First-principles data

At the LDA level, hexagonal RbSnAs [P63mc] (keeping the KSnAs lattice) shows a calculated band gap of 0.34 eV.